crystal, symmetry, case, theory, (0/+) charge transition level above the VBM [eV], (0/+) charge transition level below the CBM [eV]
CdInPS, #160, F-on-S substitution, HSE, 1.56, 0.01